First-principles data

| formula | symmetry | case | theory | remark | E$_f$ [eV/atom] | experiment |
|---|---|---|---|---|---|---|
| monoclinic Ca$_2$Y$_3$LuO$_8$ | Cm | - | MACE-MPA-0 (machine-learned potential) | - | -3.49 | - |
| Zr4PdPt3In8 | I4/mmm | - | r²SCAN+SOC | doubtful: it includes the strain energy of another functional's geometry | -0.48 | - |
| tetragonal Ti$_8$HfVGe$_6$ | I$\bar{4}$2m | - | PBEsol | - | -0.69 | - |
| tetragonal Cd$_4$Zr$_3$ScBi$_4$ | I$\bar{4}$2m | - | PBEsol | - | -0.31 | - |
| SnTaVS6 | Cm | - | r²SCAN+D3(BJ) | - | -0.97 | - |
| tetragonal YPd$_2$Ge$_2$ | I4/mmm | - | SCAN+rVV10 | doubtful: it includes the strain energy of another functional's geometry | -0.94 | - |
| Hf2CoSi2 | C2/m | - | PBEsol | - | -0.92 | - |
| ZrAuZn2 | F-43m | - | r2SCAN | - | -0.37 | - |
| trigonal SrZn$_2$F$_6$ | P$\bar{3}$1m | - | PBEsol | - | -2.85 | - |
| monoclinic Mg$_4$Cd$_6$SeS$_3$Te$_6$ | C2 | - | HSE06 | - | -0.81 | - |
| Nb5Al3 | I4/mcm | - | r²SCAN+D3(BJ)-ATM | - | -0.31 | - |
| monoclinic Sn$_2$Ge$_2$S$_3$Se$_5$ | Pm | atomically thin sheet, 1L nanosheet | r²SCAN+rVV10 | - | -0.28 | - |
| orthorhombic RuW$_3$Ni$_2$Cu$_2$Al$_8$ | Fmmm | - | HSE06 | doubtful: it includes the strain energy of another functional's geometry | -0.24 | - |
| trigonal Ba$_3$SrTaNbO$_9$ | P3m1 | - | r²SCAN+rVV10 | - | -3.33 | - |
| tetragonal CdSnBi$_2$ | I$\bar{4}$2d | - | PET-OMAD-S (machine-learned potential) | - | 0.11 | - |
| orthorhombic Pd$_6$AgGa$_2$ | Fmmm | - | MS2 | doubtful: it includes the strain energy of another functional's geometry | -0.42 | - |
| cubic Pd$_3$PtIn$_4$ | Im$\bar{3}$m | - | r2SCAN | - | -0.55 | - |
| trigonal Ca$_2$Pd$_4$InSn | P$\bar{3}$m1 | - | HSE06 | doubtful: it includes the strain energy of another functional's geometry | -0.84 | - |
| rhombohedral Ta$_3$Ti$_2$V$_2$C$_7$ | R$\bar{3}$m | - | PBEsol | - | -0.71 | - |
| WRuO4 | Cmmm | - | PBEsol | - | -1.62 | - |
| Ga2S3 | Cm | - | HSE06 | doubtful: it includes the strain energy of another functional's geometry | -0.79 | Ga2S3 (Cc): formation enthalpy = -516.3 kJ/mol (298 K) |
| monoclinic ZrPt$_2$S$_6$ | C2/m | - | r²SCAN+D3(BJ)+SOC | doubtful: it includes the strain energy of another functional's geometry | -0.92 | - |
| monoclinic NaBaScSi$_2$O$_7$ | P2$_1$/m | - | r2SCAN | - | -3.20 | - |
| NaBa2O6At | Fm-3m | - | PBEsol | - | -1.83 | - |